With r²SCAN, we obtain for a hydrogen interstitial defect neighboring an oxygen interstitial defect in zinc-blende Si0.5Ge0.5 (an ordered alloy, charge +1, C1 symmetry, local vibrational mode: the 5th highest of 5 found about its light atoms, in a phonon gap) (remark: further local modes may be missing) a KE(defect O)/KE(mode) of 0.34, a kinetic energy fraction of the mode localized on a Si neighbor at 1.72 Å from the defect O of 0.25, a fraction of the mode's kinetic energy on a nearby Ge atom (larger contribution of 2 such atoms) of 0.13, a modal KE fraction (nearby Ge, lower value of 2) of 0.08, a KE(defect H)/KE(mode) of 0.02 and a displacement angle θ relative to ⟨110⟩ (defect O) of 20 degrees.
With r²SCAN, we obtain for the gallium vacancy neighboring a hydrogen interstitial defect in GaN (charge -1, C1 but nearly Cs symmetry, local vibrational mode: the 3rd highest of 4, a bend or wag of H across its bond to N) a KE(defect H)/KE(mode) of 0.88, a fraction of the mode's kinetic energy on one N atom 1.03 Å from the defect H atom of 0.10 and an inclination to the c axis of the motion of the hydrogen atom in the defect of 38 degrees.
Calculations on N on Si's site next to S on Si's site in diamond cubic Si (space group Fd-3m) (charge 0, C3v symmetry, local vibrational mode: the only one, 2-fold degenerate) with r²SCAN yield a KE(defect N)/KE(mode) of 0.78, a mode KE fraction on one Si at 1.83 Å from defect N (max. of 3 values) of 0.07, a fraction of the mode's kinetic energy on a Si atom 1.83 Å from the defect's N atom (2nd largest fraction among 3 such atoms) of 0.07 and a 3rd largest fractional contribution to the mode kinetic energy among the 3 Si neighbors 1.83 Å away from the N of the defect of 0.07.
With r²SCAN, we obtain for Si on Hf's site next to interstitial N in monoclinic HfO2 (space group P21/c) (charge -1, at a 4-fold site of O, C1 symmetry, local vibrational mode: the highest of 4, mainly a stretch of O-N) a fraction of the mode's kinetic energy on one O atom 1.45 Å from the defect N atom of 0.48, a KE(defect N)/KE(mode) of 0.43, a KE(defect Si)/KE(mode) of 0.03 and a fraction of the mode's kinetic energy on one O atom 1.65 Å from the defect Si atom of 0.02.
Calculations on substitutional carbon on the silicon site neighboring a lithium interstitial defect in α-quartz SiO2 (space group P3_221) (charge +1, C2 symmetry, local vibrational mode: the highest of 3, in a phonon gap) with r²SCAN yield a KE(defect C)/KE(mode) of 0.51, a KE(O)/KE(mode) for O at 1.43 Å from defect C (higher ratio of 2 such atoms) of 0.11, a KE(O)/KE(mode) for O at 1.43 Å from defect C (lower ratio of 2 such atoms) of 0.11 and an inclination to the c axis of the motion of the carbon atom in the defect of 90 degrees.
Calculations on substitutional carbon on the oxygen site neighboring a hydrogen interstitial defect in bixbyite In2O3 (charge -1, C1 symmetry, local vibrational mode: the 2nd highest of 4, a bend or wag of H across its bond to C) with r²SCAN yield a KE(defect H)/KE(mode) of 0.97 and a displacement angle θ relative to ⟨110⟩ (defect H) of 22 degrees.
With r²SCAN, we obtain for Al on Si's site next to B on Si's site in 3C-SiC (space group F-43m) (3C polytype, charge 0, Cs symmetry, local vibrational mode: the only one, mostly of atoms other than the defect's B, in a phonon gap) a greater of the fractional contributions to the mode kinetic energy from the 2 C neighbours 1.67 Å away from the B of the defect of 0.36, a squared amplitude of the normalised mass-weighted eigenvector on a C atom 1.67 Å from the defect B, smaller of 2 such values of 0.26 and a KE(defect B)/KE(mode) of 0.08.
Calculations on substitutional carbon on the oxygen site neighboring substitutional carbon on the oxygen site in monoclinic Ga2O3 (charge +2, at a 3-fold site of O, C1 symmetry, local vibrational mode: the only one, mainly a stretch of C-C) with r²SCAN yield a fraction of the mode's kinetic energy on the other of the two defect C atoms of 0.51 and a fractional contribution of one of the defect's two carbon atoms to the kinetic energy of the mode of 0.49.
Calculations on substitutional lanthanum on the zirconium site neighboring a hydrogen interstitial defect in baddeleyite (ZrO2) (charge -2, C1 symmetry, local vibrational mode: the 2nd highest of 3) with r²SCAN yield a KE(defect H)/KE(mode) of 0.96.
With r²SCAN, we obtain for substitutional phosphorus on the gallium site in GaAs (charge +1, Td symmetry, local vibrational mode: the only one, 3-fold degenerate) (remark: the cell may be too small; may lie within the host's longitudinal optical band) a KE(defect P)/KE(mode) of 0.65, a fraction of the mode's kinetic energy on one As atom 2.45 Å from the defect P atom of 0.04, a KE(As)/KE(mode) for As at 2.46 Å from defect P (maximum over 3 such atoms) of 0.04, a fraction of the mode's kinetic energy on an As atom 2.46 Å from the defect's P (2nd largest fraction among 3 such atoms) of 0.04 and a fraction of the mode's kinetic energy on an As atom 2.46 Å from the defect's P (3rd largest fraction among 3 such atoms) of 0.04.
Calculations on substitutional carbon on the silicon site neighboring substitutional titanium on the silicon site in β-Si3N4 (space group P6_3/m) (charge 0, Cs symmetry, local vibrational mode: the highest of 2, in a phonon gap) with r²SCAN (remark: may lie within the host's longitudinal optical band) yield a fraction of the mode's kinetic energy on one N atom 1.47 Å from the defect C atom of 0.23, a KE(defect C)/KE(mode) of 0.18, a fraction of the mode's kinetic energy on one N atom 1.52 Å from the defect C atom of 0.09, a fraction of the mode's kinetic energy on one N atom 1.55 Å from the defect C atom of 0.07, a fraction of the mode's kinetic energy on one N atom 1.56 Å from the defect C atom of 0.05 and a mode KE fraction on one nearby Ti of 0.04.
With r²SCAN, we obtain for substitutional gallium on the aluminum site neighboring a hydrogen interstitial defect in sapphire (Al2O3) (charge -1, C3 symmetry, local vibrational mode: the 2nd highest of 2, a bend or wag of H across its bonds to Ga and Al, 2-fold degenerate) a KE(defect H)/KE(mode) of 0.94.
With r²SCAN, we obtain for substitutional phosphorus neighboring a hydrogen interstitial defect in Ge (at the measured lattice, charge 0, C3v symmetry, local vibrational mode: the 4th highest of 4) (remark: the structure may be metastable in r2SCAN) a KE(defect P)/KE(mode) of 0.23, a mode KE fraction on one Ge at 2.38 Å from defect P (max. of 3 values) of 0.10, a fraction of the mode's kinetic energy on a Ge atom 2.38 Å from the defect's P atom (2nd largest fraction among 3 such atoms) of 0.10, a 3rd largest fractional contribution to the mode kinetic energy among the 3 Ge neighbors 2.38 Å away from the P of the defect of 0.10 and a displacement angle θ relative to ⟨111⟩ (defect P) of 0 degrees.
With r²SCAN, we obtain for substitutional carbon on the oxygen site neighboring substitutional magnesium on the hafnium site in ordered Hf0.5Zr0.5O2 (space group Pc) (polar orthorhombic phase, Hf and Zr in alternate (001) planes, charge +2, at a 3-fold site of O, C1 symmetry, local vibrational mode: the 2nd highest of 3, mainly a stretch of O-C) a KE(defect C)/KE(mode) of 0.65, a fraction of the mode's kinetic energy on one O atom 1.32 Å from the defect C atom of 0.29 and a fraction of the mode's kinetic energy on one O atom 1.30 Å from the defect C atom of 0.04.
Calculations on substitutional fluorine on the oxygen site neighboring a nitrogen antisite on the oxygen site in sinoite (Si2N2O) (charge 0, Cs symmetry, local vibrational mode: the 2nd highest of 2, in a phonon gap) with r²SCAN (remark: may lie within the host's longitudinal optical band) yield a greater of the fractional contributions to the mode kinetic energy from the 2 Si neighbours 1.61 Å away from the N of the defect of 0.27, a squared amplitude of the normalised mass-weighted eigenvector on a Si atom 1.61 Å from the defect N, smaller of 2 such values of 0.27 and a KE(defect N)/KE(mode) of 0.14.
Calculations on interstitial H next to interstitial H in 2H-WS2 (space group P63/mmc) (2H polytype, at the measured lattice, charge 0, C2h symmetry, local vibrational mode: the 4th highest of 5, mainly a rattling of the whole H2 molecule) with r²SCAN yield a fractional contribution of one of the defect's two hydrogen atoms to the kinetic energy of the mode of 0.46, a fraction of the mode's kinetic energy on the other of the two defect H atoms of 0.45 and an angle between the c axis and the displacement of one of the two H atoms in the defect of 85 degrees.
Calculations on substitutional phosphorus on the zinc site in ZnO (charge +3, C3v symmetry, local vibrational mode: the 2nd highest of 3 found about its light atoms, mainly a stretch of O-P) with r²SCAN (remark: further local modes may be missing) yield a KE(defect P)/KE(mode) of 0.45, a KE(O)/KE(mode) for O at 1.57 Å from defect P (maximum over 4 such atoms) of 0.37, a fraction of the mode's kinetic energy on an O atom 1.57 Å from the defect's P (2nd largest fraction among 4 such atoms) of 0.08, a fraction of the mode's kinetic energy on an O atom 1.57 Å from the defect's P (3rd largest fraction among 4 such atoms) of 0.06, a 4th largest fractional contribution to the kinetic energy of the mode among the 4 oxygen atoms 1.57 Å from the defect's phosphorus atom of 0.03 and an inclination to the c axis of the motion of the phosphorus atom in the defect of 7 degrees.
Calculations on substitutional oxygen on the sulfur site neighboring substitutional tantalum on the molybdenum site in 2H-MoS2 (space group P6_3/mmc) (2H polytype, at the measured lattice, charge -1, Cs symmetry, local vibrational mode: the highest of 3) with r²SCAN yield a KE(defect O)/KE(mode) of 0.85, a greater of the fractional contributions to the mode kinetic energy from the 2 Mo neighbours 2.08 Å away from the O of the defect of 0.03, a squared amplitude of the normalised mass-weighted eigenvector on a Mo atom 2.08 Å from the defect O, smaller of 2 such values of 0.03 and an inclination to the c axis of the motion of the oxygen atom in the defect of 8 degrees.
Calculations on a carbon interstitial neighboring a carbon interstitial in diamond (C) (charge +1, C2h symmetry, local vibrational mode: the 2nd highest of 5 found about its light atoms, shared by the defect's C and C) with r²SCAN (remark: the defect has a further local mode, which wasn't calculated) yield a fraction of the mode's kinetic energy on the other of the two defect C atoms of 0.28, a fractional contribution of one of the defect's two carbon atoms to the kinetic energy of the mode of 0.28, a weight in the mode's kinetic energy distribution (KED) of a single C at 1.33 Å from the defect C, highest of 4 such atoms of 0.11, a mode kinetic energy fraction on the 2nd largest contributor of the 4 C neighbors 1.33 Å from the defect's C of 0.11, a fraction of the mode's kinetic energy on one C atom 1.33 Å from the defect C (3rd largest among 4 such atoms) of 0.10 and an Ek(atom)/Ek(mode) for C at 1.33 Å from the defect C (rank 4 of 4 such atoms by decreasing share) of 0.10.
Calculations on substitutional nitrogen on the selenium site neighboring a hydrogen interstitial defect in 2H-WSe2 (space group P6_3/mmc) (2H polytype, at the measured lattice, charge 0, C3v symmetry, local vibrational mode: the 5th highest of 5, mostly of atoms other than the defect's H and N, in a phonon gap) with r²SCAN yield a mode KE fraction on one W at 2.10 Å from defect N (max. of 3 values) of 0.25, a fraction of the mode's kinetic energy on a W atom 2.10 Å from the defect's N atom (2nd largest fraction among 3 such atoms) of 0.20 and a 3rd largest fractional contribution to the mode kinetic energy among the 3 W neighbors 2.10 Å away from the N of the defect of 0.19.
With r²SCAN, we obtain for an oxygen interstitial in rutile SnO2 (space group P4_2/mnm) (charge +1, C1 but nearly C2 symmetry, local vibrational mode: the highest of 2, mainly a stretch of O-O) a KE(defect O)/KE(mode) of 0.50, a normalised kinetic energy distribution (KED) weight in the mode for a neighbouring O atom 1.33 Å away from the defect's O of 0.50 and an inclination to the c axis of the motion of the oxygen atom in the defect of 33 degrees.
Calculations on substitutional aluminum on the gallium site neighboring substitutional silicon on the gallium site in InGaZnO4 (space group P2/m) (Ga and Zn ordered in rows, charge +1, C1 but nearly Cs symmetry, local vibrational mode: the 4th highest of 6) with r²SCAN yield a KE(O)/KE(mode) for O at 1.66 Å from defect Si (higher ratio of 2 such atoms) of 0.23, a fraction of the mode's kinetic energy on one O atom 1.74 Å from the defect Al atom of 0.22, a KE(O)/KE(mode) for O at 1.66 Å from defect Si (lower ratio of 2 such atoms) of 0.22, a fraction of the mode's kinetic energy on one O atom 1.63 Å from the defect Si atom of 0.11, a KE(defect Al)/KE(mode) of 0.10 and a KE(defect Si)/KE(mode) of 0.08.
With r²SCAN, we obtain for a hydrogen interstitial defect neighboring a hydrogen interstitial defect in AlN (charge 0, C3v symmetry, local vibrational mode: the highest of 3, mainly a stretch of H-H) a fractional contribution of one of the defect's two hydrogen atoms to the kinetic energy of the mode of 0.51, a fraction of the mode's kinetic energy on the other of the two defect H atoms of 0.49 and an angle between the c axis and the displacement of one of the two H atoms in the defect of 0 degrees.
Calculations on the hafnium vacancy neighboring a hydrogen interstitial defect in zircon-type HfSiO4 (charge -1, C1 symmetry, local vibrational mode: the highest of 3 found about its light atoms, mainly a stretch of O-H) with r²SCAN (remark: further local modes may be missing) yield a KE(defect H)/KE(mode) of 0.94, a fraction of the mode's kinetic energy on one O atom 0.98 Å from the defect H atom of 0.06 and an inclination to the c axis of the motion of the hydrogen atom in the defect of 85 degrees.